Relaxed structures from a DFT study of the reaction TiCpCl3* → TiCl3* + (Cp)* on Si-terminated C54-TiSi2(111) precovered with 7.3 CH3 per nm²

They can include metastable forms and reference structures, such as a clean host or a free molecule. Learned potentials proposed many of the starting structures, and made any amorphous part.

A slab (C10H30Si48Ti24), relaxed in rev-vdW-DF2 with the first 30 atoms held:
112
Lattice="11.8869 0 0 -3.2621 11.4608 0 0 0 27.5" pbc="T T F"
Si 0.07 2.651 6
Si 6.014 2.651 6
Si 2.945 6.471 6
Si 8.889 6.471 6
Si -0.123 10.292 6
Si 5.82 10.292 6
Si 3.042 1.896 6.934
Si 8.986 1.896 6.934
Si -0.026 5.716 6.934
Si 5.917 5.716 6.934
Si 2.849 9.536 6.934
Si 8.792 9.536 6.934
Ti 5.072 0.384 7.256
Ti 11.016 0.384 7.256
Ti 2.004 4.204 7.256
Ti 7.947 4.204 7.256
Ti -1.065 8.024 7.256
Ti 4.879 8.024 7.256
Ti -0.968 3.448 8.19
Ti 4.975 3.448 8.19
Ti 1.907 7.269 8.19
Ti 7.85 7.269 8.19
Ti -1.162 11.089 8.19
Ti 4.782 11.089 8.19
Si 1.062 1.936 8.512
Si 7.005 1.936 8.512
Si 3.937 5.757 8.512
Si 9.88 5.757 8.512
Si 0.868 9.577 8.512
Si 6.812 9.577 8.512
Si 9.929 1.174 9.439
Si 6.909 5.024 9.424
Si 3.808 8.825 9.443
Si 3.998 1.19 9.467
Si 0.94 5.03 9.478
Si -2.095 8.832 9.483
Si 2.912 3.45 9.724
Si 8.853 3.415 9.668
Si 5.789 7.254 9.692
Si 2.756 11.071 9.723
Si 8.664 11.073 9.711
Si -0.09 7.261 9.829
Si 5.925 2.703 10.541
Si 8.764 6.53 10.519
Si -0.082 2.684 10.564
Si 2.837 6.442 10.7
Si 5.699 10.332 10.667
Si -0.199 10.395 10.721
Ti -1.157 4.941 10.96
Ti 4.933 4.956 10.989
Ti 1.932 1.203 11.072
Ti 7.912 1.188 11.064
Ti 7.703 8.79 11.075
Ti 1.807 8.883 11.087
Ti 10.847 0.33 11.92
Ti 5.004 0.378 11.932
Ti 1.794 4.152 11.9
Ti 7.874 4.19 11.858
Ti 4.766 8.039 11.86
Si -2.261 10.326 12.036
Si 6.735 6.481 12.141
Ti -0.902 8.053 12.118
Si 3.904 2.729 12.226
Si 9.939 2.724 12.18
Si 3.801 10.346 12.228
Si 9.187 6.266 12.819
Si 1.769 6.886 12.783
Si 6.384 2.387 12.992
Si 0.369 2.3 13.137
Si -0.056 5.495 13.236
Si 6.374 9.518 13.364
H 9.646 0.778 13.639
H 4.056 6.207 13.567
Si 0.878 9.638 13.7
H 2.729 0.356 13.837
H 4.453 0.846 13.899
C 3.415 3.598 13.916
H 2.478 4.222 13.947
C 3.289 6.884 13.981
C 3.73 0.025 14.139
H 3.732 7.894 14.093
H -1.563 8.223 14.056
C 6.412 11.271 14.194
H 4.225 4.248 14.27
C -0.775 8.896 14.495
H 3.234 2.805 14.659
H 6.952 7.522 14.849
H 5.466 11.332 14.759
C 6.494 2.53 14.915
H -1.344 9.758 14.875
H 7.243 11.297 14.914
C 0.489 1.951 15.035
H 3.087 6.525 15.002
C 6.938 8.614 14.964
C -0.436 5.278 15.099
H 3.033 9.654 15.085
H 3.775 0.019 15.24
H 0.845 0.926 15.218
H 7.418 2.012 15.219
H 6.576 3.582 15.228
H -1.13 4.436 15.242
C 1.996 9.317 15.232
H 7.95 8.948 15.255
H 5.642 2.067 15.435
H -0.41 8.311 15.354
H -0.507 2.05 15.494
H 1.17 2.651 15.542
H -0.899 6.176 15.533
H 2.006 8.27 15.551
H 0.487 5.06 15.659
H 6.252 8.873 15.789
H 1.568 9.902 16.061
